An O atom (neighbours Zn at 1.95 Å (which has 3 O), Zn at 2.09 Å (3 O), In at 2.15 Å (5 O), In at 2.18 Å (5 O); 2.77 Å from the defect) at an O vacancy holding one H (charge -1; as H on metal; the missing O was bonded to 1 In and 3 Zn; nearest metals Zn at 1.7 Å, In at 2.0 Å, Zn at 2.3 Å, Zn at 3.1 Å and Zn at 3.2 Å) in amorphous InGaZnO4 with a low mass density of 4.75 g cm⁻³ was studied in HSE06 ΔSCF on r2SCAN geometries (remark: not checked against measurements; a learned potential made the glass; it may ionize in a larger cell; metals trap two of the electrons, and in HSE06 such forms are almost never as stable as charge +1; without the cell's charged background, about 0.2 eV higher per unit of positive charge), where its core-level O 1s binding-energy shift (relative to its element's mean in the defect-free film) equals 0.22 eV.